DFT results

At the HSE06 hybrid DFT level, rhombohedral CaMgO2 [R-3m] (under biaxial strain of -0.8% in the (0001) plane) shows a calculated band gap of 6.08 eV.
According to DFT (PBEsol), MgTe [F-43m] (+4.5% shear strain between [001] and [110]) has a calculated band gap of 2.19 eV. As measured, unstrained MgTe (zincblende, F-43m) has a band gap of 3.4 eV (direct, low temperature).
At the r2SCAN+D3(BJ) level, rhombohedral perovskite AlBiO3 shows a calculated band gap of 3.43 eV.
According to HSE06 hybrid DFT, orthorhombic gallium monoxide [Immm] has a calculated band gap of 3.07 eV.